Calculated properties

formula	symmetry	system	method	remark	mean electron mass [electron masses]	lab value
TlCuO	Cmcm	-	rSCAN	-	0.15	-
rock-salt AgBr	Fm-3m	+1% biaxial strain in the (111) plane	r2SCAN	-	0.22	unstrained AgBr (Fm-3m): electron mass = 0.29 m_e
Sn₂Ge₂SeTe₃	Pm	-	GLLB-SC	-	0.21	-
AgTaO3	Pm-3m	-1% biaxial strain in the (001) plane	PBEsol	-	0.32	-
rhombohedral K2Sn2O3	R-3m	-	PBE	-	0.31	-
MgGeO₂	C2/m	at p = 20 GPa	GLLB-SC	doubtful: the k-points may have missed a band edge, or a crossing of bands	0.56	-
ordered Mg₀.₅Cd₀.₅S	R3̄m	-	GLLB-SC	-	0.33	-
Ca₂AlTaO₆	P4/mmm	-	PBEsol	doubtful	0.39	-
ordered Mg₀.₃₇₅Zn₀.₆₂₅O	Pm	-2% [001] uniaxial strain	LDA	-	0.24	-
SrI2	Fm-3m	-1.5% biaxial strain in the (001) plane	PBE+D3(BJ)	doubtful	0.52	-
GaB₂N₂P	Cm	-	rev-vdW-DF2	doubtful	0.78	-
wurtzite SiC	-	+2.4% biaxial (101̄0) strain at constant perpendicular cell length	PBE	-	0.37	unstrained SiC (phase not stated): electron mass = 0.6 m_e
Al₃P₂As	P3m1	-	WC	-	0.31	-
CuPt-type In₀.₅Ga₀.₅P	-	(0001) biaxial strain, ε = +0.75%	mBJ	-	0.14	In0.5Ga0.5P (partially ordered, R3m): electron mass = 0.08 m_e (film, from linear shift of interface free-electron to acceptor line in GaAs/In0.5Ga0.5P heterostructure, magneto-photoluminescence)
polar orthorhombic ZrO₂	-	(001) biaxial strain, ε = -1%	WC	doubtful	1.20	-
Sn₄S₂SeTe	Pm	-	rev-vdW-DF2	-	0.23	-
W3MoS8	Pmm2	+1.6% biaxial strain in the (010) plane, other dimensions held	GFN1-xTB (tight binding)	-	0.72	-
SiSn	P3m1	-1.5% biaxial strain in the (0001) plane	LDA	-	0.18	-
YScAlN₃	Imm2	at p = 4 GPa	SCAN	doubtful	0.32	-
ZnSiO₃	Imm2	initial space group Imm2	r2SCAN	-	0.36	-
NaLiB₂O₄	I4̄	-	PBE+D3(BJ)	doubtful: the cell isn't fully relaxed	0.64	-
K₈SeO₃	Pm3̄m	-	PBEsol	-	0.36	-
CaZrO₃	Pnma	-	PBEsol	-	0.73	-
Li₂MgTa₂O₇	I4/mmm	-	PBE	-	0.45	-
Sn₂GeSi₃N₈	Pm	-	revPBE+D3(BJ)	-	0.35	-
BaSnS₂	P2₁/c	-	r2SCAN	-	0.66	-
Ba2ZrTiO6	P4/mmm	+1% uniaxial strain along [001]	r2SCAN	doubtful	0.75	-
MoSeTe	P6̄m2	-	PBEsol	doubtful	0.47	-
GaSe	-	free-standing 2D crystal	PBEsol+D3	-	0.15	-
MgSnGe₂O₄	I4mm	-	r2SCAN	-	0.60	-
ThO₂	Fm3̄m	(001) biaxial strain, ε = +1%	PBEsol+D3(BJ)-ATM	doubtful	1.43	-
Al₆N₅P	Cm	-	PBE	-	0.26	-